Computed values

## Sr₂FeCrO₅ [Ima2]
r2SCAN+U results
formation energy: -2.58 eV per atom

## NiAlO₂ [C2/m]
r²SCAN results
volume: 9.8 Å³ per atom

## Hg₃As₄O₁₂I₂ [P1̄]
r2SCAN+rVV10 results
shear modulus: 23 GPa
Young's modulus: 59 GPa

## Ti3AuSb5 [P-421m]
r2SCAN+rVV10 results
theoretical band gap: 0.00 eV

## InTi₄N₃ [R3̄m]
r²SCAN results
bulk modulus: 200 GPa

## antifluorite Li2S [Fm-3m]
r²SCAN results
shear modulus: 35 GPa
Young's modulus: 83 GPa

## Bi₁₄Fe₁₂MoO₄₂ [C2]
r2SCAN+rVV10 results
density: 7.85 g/cm³
energy above competing phases: 69 meV/atom
cohesive energy: 4.70 eV/atom

## Nb₇O₈ [Cmmm]
r²SCAN results
magnetic moment: 0.00 μB per atom